{"compound": "amorphous In-Ga-Zn oxide (In:Ga:Zn = 2:3:1)", "system": "O atom (bonded to 1 In, 1 Ga and 1 Zn; to 1 In, 1 Ga and 2 Zn without the defect; 2.30 Å from the defect) at an O vacancy (charge +2; the missing O was bonded to 2 In and 1 Ga; nearest metals In at 2.1 Å, In at 2.4 Å, Ga at 2.8 Å, Ga at 3.1 Å and Zn at 3.3 Å)", "method": "r2SCAN", "remark": "such values missed their lab check; a learned potential made the glass; includes a lasting rearrangement of the glass", "C_Q(¹⁷O) [MHz]": 4.55, "asymmetry parameter η of the electric field gradient tensor": 0.52}
{"compound": "amorphous InGaZnO₄ generated with a cooling rate of 3 K/ps", "system": "O atom (bonded to 2 Ga and 1 Zn; to 1 In and 2 Ga without the defect; 3.48 Å from the defect) at interstitial H (charge -1; as a hydroxyl; nearest metals Zn at 2.5 Å, In at 2.5 Å, Zn at 2.5 Å, In at 2.6 Å and Zn at 2.6 Å)", "method": "LAK on r2SCAN geometries", "remark": "such values missed their lab check; a learned potential made the glass; it may ionize in a larger cell; metals trap two of the electrons, and in HSE06 such forms are almost never as stable as charge +1; includes a lasting rearrangement of the glass", "C_Q(¹⁷O) [MHz]": 4.86}
{"compound": "amorphous Ga-Zn oxide (Ga:Zn = 1:2)", "system": "O atom (bonded to 2 Ga and 1 Zn; 3.43 Å from the defect) at an O vacancy holding two H (charge +2; as one H on metal and a hydroxyl; the missing O was bonded to 4 Zn; nearest metals Zn at 1.8 Å, Zn at 1.9 Å, Zn at 2.1 Å, Zn at 2.4 Å and Zn at 3.4 Å)", "method": "LAK on r2SCAN geometries", "remark": "such values missed their lab check; a learned potential made the glass", "C_Q(¹⁷O) [MHz]": 4.23}
{"compound": "a-InGaZnO (In:Ga:Zn = 1:1:2)", "system": "O atom (bonded to 2 In and 2 Zn at 2.01 to 2.21 Å), sample 8, generated by quenching, no defect introduced", "method": "r2SCAN", "remark": "such values missed their lab check; a learned potential made the glass", "C_Q(¹⁷O) [MHz]": 3.43, "asymmetry parameter η of the electric field gradient tensor": 0.60}